Computed values

## MoFe₂(101̄0) slab in P6₃/mmc, hexagonal, 4.0 Å thick film
DFT (r2SCAN) results
remark: doubtful
surface energy: 2.61 J/m2